{"compound": "MgGaRhO4", "space_group": "P4122", "method": "r²SCAN", "absolute value of the nuclear quadrupole coupling constant of gallium [MHz]": 10.5, "highest nuclear quadrupole resonance frequency of gallium [MHz]": 5.82, "V_zz at the Rh nucleus [×10²¹ V/m²]": 1.25, "EFG asymmetry parameter η at the Rh site": 0.16}
{"compound": "Bi3Ni18AsS16", "space_group": "I4/mmm", "method": "HSE06", "computed band gap [eV]": 0.00}
{"compound": "RhAu2Zn4", "space_group": "I4/mmm", "method": "r²SCAN", "remark": "metallic, and in good metals electrons carry most of the heat", "electronic thermal conductivity from the Wiedemann–Franz law at 300 K [W/(m K)]": 38, "B/G ratio": 5.49, "longitudinal wave velocity [km/s]": 3.65, "transverse wave speed c_T [km/s]": 1.40, "Debye-averaged speed of sound [km/s]": 1.58, "characteristic Debye temperature Θ [K]": 187, "minimum lattice contribution to the thermal conductivity [W/(m K)]": 0.56}
{"compound": "K2Zr2O5", "space_group": "Pnna", "method": "r²SCAN", "V_zz at the K nucleus [×10²¹ V/m²]": -4.52, "EFG asymmetry parameter η at the K site": 0.04, "absolute value of the nuclear quadrupole coupling constant of potassium [MHz]": 6.59, "highest nuclear quadrupole resonance frequency of potassium [MHz]": 3.29, "V_zz at the Zr nucleus [×10²¹ V/m²]": -4.62, "EFG asymmetry parameter η at the Zr site": 0.42}